Computed values

* Ti<sub>4</sub>S<sub>6</sub>TeSe (Cm): mBEEF (remark: doubtful: it includes the strain energy of another functional's geometry) alloy formation enthalpy from the Pm parent compounds Ti<sub>2</sub>S<sub>3</sub>Se and Ti<sub>2</sub>S<sub>3</sub>Te 2.751 meV per atom